First-principles data

Formula & Space group & System & Theory & Remark & Average DOS within approximately ±0.4 eV of the Fermi level [states/eV per atom] \\
\hline
Pt3Ni4Ge4 & #156 & - & r2SCAN & - & 0.438 \\
V2WB6 & #191 & molybdenum on the vanadium site (Mo_V), 1 in every 6 substituted & PBEsol & - & 0.464 \\
CsKIn2Pb2 & P4mm & - & r2SCAN+SOC & doubtful & 0.214 \\
Pt3Cu5 & R-3m & Ni substituting for Pt, 1 in 12 & PBEsol & - & 0.561 \\
LaPd2Al4Si & P4/nmm & neutral Pd vacancy (8-fold site), 32-atom cell & LAK & - & 0.340 \\
Ti6Al2N & #164 & neutral titanium-on-aluminum antisite (TiAl), 27 atoms/cell & N12 & - & 1.092 \\
Ag2In & #189 & - & r2SCAN & doubtful: the k-mesh, or the interpolation on it, may be too coarse & 0.269 \\
GeSbTe3 & - & two-dimensional (2D) nanosheet & r2SCAN & - & 0.468 \\